DFT results

Compound & Case & Theory & Distance between Si and its nearest neighbor Zn in the 0 charge state [angstrom] & off-centre displacement of the Si atom at charge 0 [angstrom] & Distance between Si and its nearest neighbor Zn in the -1 charge state [angstrom] & off-centre displacement of the Si atom at charge -1 [angstrom] & Distance between Si and its nearest neighbor Zn in the -2 charge state [angstrom] & off-centre displacement of the Si atom at charge -2 [angstrom] \\
\hline
zinc-blende ZnTe & $\mathrm{Si_{Te}}$ & DD-RSH-CAM & 2.41 & 0.09 & 2.35 & 0.10 & 2.33 & 0.03 \\